Calculated properties

r²SCAN + Landauer transport run on Co at the Σ3(112)[11̄0] symmetric tilt GB in fcc Ir, solute in place of Ir, solute density per area 5.52 nm⁻² (remark: this method missed its lab check on pure metals' clean boundaries; the functionals differ widely on the added resistance; what a magnetic solute adds depends strongly on the functional; may not be converged) finished: specific resistance added to the clean boundary's = 0.196 fΩ m², specific resistance = 0.771 fΩ m², mean electron reflection probability = 60.6 %, Landauer conductance per area = 0.7866 ×10¹⁵ S/m²